DFT results

At the LDA level, a sulfur-for-nitrogen substitution (S_{N}) (next to 3 Ti and 3 V) in N3TiVZr (P3m1) (on 1 of 12 sublattice sites) (remark: doubtful: it includes the strain energy of another functional's geometry) shows an energy of substitution of 1.95 eV.
According to PBEsol, a palladium-for-nickel substitution (Pd_{Ni}) in AlNi2V (P4/mmm) (on 1 of 16 sublattice sites) has an energy of substitution of -0.07 eV.
At the HSE06 level, a scandium-for-titanium substitution (Sc_{Ti}) in Au4Pd2Ti (C2/m) (on 1 of 4 sublattice sites) shows an energy of substitution of -1.15 eV.
According to SevenNet-0+D3(BJ) (machine-learned potential), Mg substituting for Ge in GeS2 (P42/nmc) (1 in 8) has an energy of substitution of 0.46 eV.
At the AM05 level, a niobium-for-aluminum substitution (Nb_{Al}) in Al2CuO4 (Fd-3m) (on 1 of 8 sublattice sites) (remark: doubtful: it includes the strain energy of another functional's geometry) shows an energy of substitution of -0.26 eV.
According to PBEsol, a lanthanum-for-scandium substitution (La_{Sc}) in Au2IrSc (P4/mmm) (on 1 of 8 sublattice sites) has an energy of substitution of 1.26 eV.
At the r2SCAN+rVV10 level, a tin-for-indium substitution (Sn_{In}) in Bi2Cu2InO4Se2 (I4/mmm) (on 1 of 4 sublattice sites) (remark: doubtful: the cell's symmetry or starting geometry may have kept it from a lower structure) shows an energy of substitution of 0.38 eV.
At the MACE-MPA-0 (machine-learned potential) level, a silicon-for-aluminum substitution (Si_{Al}) (4-fold site) in ordered YCu2Ga0.5Al1.5 (C222) (on 1 of 9 sublattice sites) shows an energy of substitution of -0.03 eV.
According to PBEsol, a gallium-for-aluminum substitution (Ga_{Al}) in Al2B2CaO7 (R32) (on 1 of 8 sublattice sites) has an energy of substitution of 2.94 eV.
According to HSE06, a niobium-for-zirconium substitution (Nb_{Zr}) in Sc3Sn2Zr (P-4m2) (on 1 of 4 sublattice sites) (remark: doubtful: it includes the strain energy of another functional's geometry) has an energy of substitution of 0.40 eV.
At the mBEEF level, a scandium-for-hafnium substitution (Sc_{Hf}) in CHf2InTi (P2/m) (on 1 of 12 sublattice sites) (remark: doubtful: it includes the strain energy of another functional's geometry) shows an energy of substitution of -0.40 eV.
According to PBEsol, a barium-for-lanthanum substitution (Ba_{La}) in LaMg2N4Nb (Pmn21) (on 1 of 4 sublattice sites) has an energy of substitution of 3.04 eV.
At the r2SCAN+SOC level, Hf substituting for Sc in SrMgSc2Au4 (R-3m) (1 in 8) (remark: doubtful: it includes the strain energy of another functional's geometry) shows an energy of substitution of 0.84 eV.
According to r2SCAN+rVV10, an iron-for-palladium substitution (Fe_{Pd}) (site 1 of 2) in Au12InPd3 (P4/mmm) (on 1 of 6 sublattice sites) (remark: doubtful: it includes the strain energy of another functional's geometry) has an energy of substitution of 0.94 eV.
At the r2SCAN+SOC level, a cadmium-for-silver substitution (Cd_{Ag}) (site 2 of 3) in Ag5Pt3 (P4/mmm) (on 1 of 20 sublattice sites) (remark: doubtful: it includes the strain energy of another functional's geometry) shows an energy of substitution of -0.56 eV.
According to vdW-DF3-opt2, a copper-for-gold substitution (Cu_{Au}) (site 2 of 2) in Au2RhSc (I-4m2) (on 1 of 16 sublattice sites) (remark: doubtful: it includes the strain energy of another functional's geometry) has an energy of substitution of 0.52 eV.
According to HSE06, a tungsten-for-niobium substitution (W_{Nb}) in ordered Ta2.5Nb0.5Rh (P-4m2) (on 1 of 4 sublattice sites) has an energy of substitution of 0.67 eV.
At the PBEsol level, an iodine-for-selenium substitution (I_{Se}) in a sheet of ordered SnS1.5Se0.5 (on 1 of 6 sublattice sites) (remark: doubtful) shows an energy of substitution of -0.07 eV.
At the PBEsol level, a tellurium-for-antimony substitution (Te_{Sb}) (site 3 of 5) in Al2AsGa4Sb5 (P3m1) (on 1 of 20 sublattice sites) (remark: doubtful) shows an energy of substitution of 0.09 eV.
At the HSE06 level, P substituting for O (site 1 of 2) in RuC4O4 (Ibam) (1 in 16) (remark: doubtful: it includes the strain energy of another functional's geometry) shows an energy of substitution of 5.10 eV.
At the r2SCAN level, a titanium-for-tantalum substitution (Ti_{Ta}) (next to 8 Mo and 6 Ta) in Mo5Ta3 (I4mm) (on 1 of 12 sublattice sites) shows an energy of substitution of 0.12 eV.
At the vdW-DF2 level, an antimony-for-selenium substitution (Sb_{Se}) in S6Se2Sn3Ti (R-3m) (on 1 of 4 sublattice sites) (remark: doubtful: it includes the strain energy of another functional's geometry) shows an energy of substitution of 0.78 eV.
At the WC level, Se substituting for Br in Zn2PBr (P-4m2) (1 in 8) (remark: doubtful: it includes the strain energy of another functional's geometry) shows an energy of substitution of 0.95 eV.
According to r2SCAN, Cd substituting for Pd in CaPd4Sn2 (I4/mcm) (1 in 16) (remark: doubtful) has an energy of substitution of 0.89 eV.